Computed values

[OFR2] CaO [Cmcm]: ΔE relative to the B1 phase = 96.04 meV atom⁻¹
[RPA@r²SCAN] B3 SrTe: ΔE relative to the B1 phase = 355.0 meV atom⁻¹
[MACE-MPA-0 (machine-learned potential)] TiN [P6_3/mmc], initialized in the wurtzite phase: ΔE relative to the B1 phase = 131.5 meV atom⁻¹